First-principles data

Formula & System & Functional & Remark & Result \\
\hline
V_O near the a-HfO₂/a-InGaZnO₄ interface & 0.5 Å into the amorphous InGaZnO4 from interface 2, total charge +2, reaction: H in the O vacancy + H on a nearby anion → the vacancy + H2 & HSE06 & one path at one site in one model; not checked against measurements & reverse barrier 0.23 eV \\
wurtzite GaN co-doped with Sr (4.17% of cation sites) and Si (4.17% of cation sites) & σ = 0, monodomain, single SQS configuration, Ga₄₄Sr₂Si₂N₄₈ & HSE06 & the same calculation in r2SCAN+rVV10 missed its lab check & piezoelectric strain coefficient d33 2.8 pm/V; piezoelectric strain coefficient d31 -1.4 pm/V; piezoelectric strain coefficient d15 -3.4 pm/V; d33,f (clamped film, along c) 2.02 pm/V \\
the reaction Ru(CH2CHCHCH2)(PhEt)* → Ru(cyclo[C(CHCH3)CHCHCHCHCH])(CH2CHCHCH2)* + H* on Ru(0001) precovered with 1.3 PhEt per nm² & 1.59 nm² cell, PhEt: ethylbenzene & RPBE//rev-vdW-DF2 & - & transition-state energy relative to the gas-phase reactant 1.42 eV; transition-state destabilisation relative to the clean surface, both energies referenced to the gas (positive = less stable) 1.27 eV \\
the reaction C6H6* + O* → cyclo[CCHCHCHCHCH]* + OH* on Rh(111) & - & optB88-vdW//rev-vdW-DF2 & not checked against measurements & reaction energy for separately adsorbed reactants and products 0.98 eV \\
hydroxylated monoclinic HfO₂(-111) with 2.3 terminal OH, 2.3 bridging OH and 2.3 H₂O per nm², with H₂O₂ adsorbed & 0.76 intact molecules per nm² & r2SCAN+rVV10 & - & deformation energy of the surface 0.51 eV; distortion energy of the adsorbate, E_dist,ads 0.18 eV; adsorbate-surface interaction energy E_int at the adsorbed geometry -2.13 eV; nonlocal dispersion component of E_ads -0.21 eV; ΔZPE_ads 0.07 eV; harmonic wavenumber of the highest-frequency adsorbate mode 3139 1/cm \\
reaction Cu(dmap)* → Cu(CH3N(CH3)CH2CH(CH2)O)* + H* on Al-terminated θ-CuAl2(001) & dmap: 1-dimethylamino-2-propoxide & r2SCAN+rVV10//rev-vdW-DF2 & the same calculation in rev-vdW-DF2 missed its lab check & reaction barrier measured from the adsorbed reactant 1.64 eV \\
hydroxylated monoclinic ZrO₂(-111) facet bearing 4.5 bridging OH groups per square nanometer & reaction [C4H9S]* + HfCl4 → Cl* + [C4H9S]HfCl3 at a full inhibitor layer of butanethiol (bound by BuSH + OH* → C4H9S* + H2O; 3.0 per nm²), less one molecule per cell,, 1.33 nm² surface unit cell, gas-phase pressure of 10 Pa & transition-state theory on optB88-vdW//r2SCAN+rVV10 & not checked against measurements; from a constrained structure, not a true saddle; the adsorbed product is only the whole precursor, with a bridging ligand; the products lie above the transition state; the top may be a constrained point on the way into the layer; with estimated vibrations & log10 of the site-normalized net reaction rate in s⁻¹ at 150 °C, with competing channels neglected -17.3; log10 of the site-normalized net reaction rate in s⁻¹ at 250 °C, with competing channels neglected -10.2; log10 of the site-normalized net reaction rate in s⁻¹ at 350 °C, with competing channels neglected -5.4 \\
AlN(10-10) fully covered with Al–NH₂ and N–H groups (one adsorbate per top-layer Al or N) & band of the torsion of CH3 bonded to N (mixed with the torsion of CH3 bonded to C; one mode per cell) at the reacting site after the step N-H* + Hf(NEtMe)4 → N-Hf(NEtMe)3* + HNEtMe, A_cell = 0.9 nm² & r2SCAN+rVV10 & not checked against measurements; noisy force constants; the product may have lower forms; less sure, as it couples to atoms that were held & infrared intensity I_⊥ (per cell, field perpendicular to the surface plane) 0.0 km/mol \\
stack of Al2O3 on Ga-terminated GaAs(001) & interface 2, the lower cation-terminated (001) face of GaAs against Al2O3 & HSE06 & one small model of the interface; this method missed its lab check & VBO (VBM of GaAs minus VBM of amorphous Al₂O₃) 2.77 eV; conduction band edge offset between GaAs and amorphous Al₂O₃ (positive when the GaAs edge is lower) 1.42 eV \\
amorphous In-Zn oxide (In:Zn = 1:1) & Zn atom (neighbours O at 1.90, 1.93, 1.94 and 2.05 Å; nearest metal Zn at 2.81 Å; 3.14 Å from the defect) at interstitial H (charge +1; as a hydroxyl; nearest metals Zn at 2.3 Å, Zn at 2.5 Å, In at 2.7 Å, Zn at 2.7 Å and In at 2.9 Å) & HSE06 on r2SCAN geometries & such values missed their lab check; a learned potential made the glass; includes a lasting rearrangement of the glass & ⁶⁷Zn quadrupole coupling constant (C_Q) 27.3 MHz; η (EFG) 0.61 \\
aqueous conversion of [NbOF(OH)3(H2O)]⁻ (distorted octahedral, singlet) to [NbOF(OH)3]⁻ (trigonal bipyramidal, singlet) & balancing H2O in the liquid state & r2SCAN-D4/SMD//B3LYP-D4 with no outer waters & not checked against measurements & ΔG⦵ at 25 °C 2.5 kJ/mol \\
W substituting for Si at the (011) twin boundary in MnP-type NiSi & one solute atom per 0.66 nm² & r2SCAN & not checked against measurements & energy of the solute at its most stable segregation site minus that on a substitutional site in bulk NiSi -0.05 eV \\